| formula | space group | method | total magnetic moment per atom [μB/atom] |
|---|---|---|---|
| BaSr2As2S6 | Cc | optB86b-vdW | 0.0 |